1. aqueous C3H6NO2⁻, singlet; ligand, in any protonation state: L-alaninate: ωB97M-V/SMD//B3LYP-D4 with no outer waters HOMO energy level (E_HOMO) -9.095 eV, lowest virtual orbital energy εL (possibly a diffuse state) 1.220 eV, continuum solvation free energy ΔG_solv -305.9 kJ mol⁻¹, dipole moment about the center of mass 9.44 D
2. aqueous [Ru(NH3)3(H2O)3]²⁺ ion, S = 0 state in an octahedral environment: ωB97M-V/SMD//B3LYP-D4 with no outer waters HOMO energy level (E_HOMO) -7.830 eV, lowest virtual orbital energy εL (possibly a diffuse state) 0.447 eV, continuum solvation free energy ΔG_solv -841.2 kJ mol⁻¹, dipole moment about the center of mass 1.89 D
3. aqueous [Y(NO3)(H2O)7]²⁺, capped square antiprismatic, singlet, ligand bound by 2 O; ligand, in any protonation state: nitrate: ωB97M-V/SMD//B3LYP-D4 with no outer waters HOMO energy level (E_HOMO) -10.902 eV, lowest virtual orbital energy εL (possibly a diffuse state) 0.310 eV, continuum solvation free energy ΔG_solv -1025.5 kJ mol⁻¹, dipole moment about the center of mass 25.01 D
4. HCl molecule in water, singlet: ωB97M-V/SMD//B3LYP-D4 with no outer waters HOMO energy level (E_HOMO) -11.769 eV, lowest virtual orbital energy εL (possibly a diffuse state) 1.449 eV, continuum solvation free energy ΔG_solv -6.5 kJ mol⁻¹, net dipole moment 1.48 D
5. aqueous [SrCl(H2O)7]⁺, square antiprismatic, singlet: ωB97M-V/SMD//B3LYP-D4 with no outer waters HOMO energy level (E_HOMO) -9.801 eV, lowest virtual orbital energy εL (possibly a diffuse state) 0.303 eV, continuum solvation free energy ΔG_solv -369.3 kJ mol⁻¹, dipole moment about the center of mass 15.94 D
6. aqueous [Sc(NH3)(OH)(H2O)4]²⁺ ion, S = 0 state in an octahedral environment: ωB97M-V/SMD//B3LYP-D4 with no outer waters HOMO energy level (E_HOMO) -11.391 eV, lowest virtual orbital energy εL (possibly a diffuse state) 0.343 eV, continuum solvation free energy ΔG_solv -897.9 kJ mol⁻¹, dipole moment about the center of mass 8.46 D
7. aqueous [In(C2O4)(OH)(H2O)3], octahedral, singlet, ligand bound by 2 carboxyl O; ligand, in any protonation state: oxalate: ωB97M-V/SMD//B3LYP-D4 with no outer waters HOMO energy level (E_HOMO) -9.982 eV, lowest virtual orbital energy εL (possibly a diffuse state) 0.182 eV, continuum solvation free energy ΔG_solv -316.4 kJ mol⁻¹, net dipole moment 24.57 D
8. [Mg(C2H6O7P2)(H2O)4]⁰(aq), octahedral, singlet, ligand bound by 2 phosphoryl O, protonated at alcohol O and phosphoryl O ×2; ligand, in any protonation state: 1-hydroxyethane-1,1-diphosphonate: ωB97M-V/SMD//B3LYP-D4 with no outer waters HOMO energy level (E_HOMO) -9.772 eV, lowest virtual orbital energy εL (possibly a diffuse state) 0.474 eV, continuum solvation free energy ΔG_solv -304.3 kJ mol⁻¹, net dipole moment 24.21 D
9. aqueous [Ce(HO2)3(H2O)3], roughly tricapped trigonal prismatic, doublet, ligand bound by 3 O and 3 OH, protonated at coordinated O ×3; ligand, in any protonation state: peroxide: ωB97M-V/SMD//B3LYP-D4 with no outer waters HOMO energy level (E_HOMO) -7.788 eV, lowest virtual orbital energy εL (possibly a diffuse state) 0.500 eV, continuum solvation free energy ΔG_solv -236.8 kJ mol⁻¹, net dipole moment 8.19 D
10. [RuOF4(H2O)]⁰(aq), octahedral coordination, spin triplet: ωB97M-V/SMD//B3LYP-D4 with no outer waters HOMO energy level (E_HOMO) -11.826 eV, lowest virtual orbital energy εL (possibly a diffuse state) -3.847 eV, continuum solvation free energy ΔG_solv -56.0 kJ mol⁻¹, net dipole moment 4.62 D
11. [SiF5(OH)]²⁻ dianion in the aqueous phase, S = 0 state in an octahedral environment: ωB97M-V/SMD//B3LYP-D4 with no outer waters HOMO energy level (E_HOMO) -10.024 eV, lowest virtual orbital energy εL (possibly a diffuse state) 1.037 eV, continuum solvation free energy ΔG_solv -900.7 kJ mol⁻¹, dipole moment about the center of mass 1.94 D
12. aqueous species Zn(C2H3O3)(H2O)4⁺, octahedral, singlet, ligand bound by 1 alcohol OH and 1 carboxyl O, protonated at coordinated alcohol O; ligand, in any protonation state: glycolate: ωB97M-V/SMD//B3LYP-D4 with no outer waters HOMO energy level (E_HOMO) -10.190 eV, lowest virtual orbital energy εL (possibly a diffuse state) 0.381 eV, continuum solvation free energy ΔG_solv -457.1 kJ mol⁻¹, dipole moment about the center of mass 21.26 D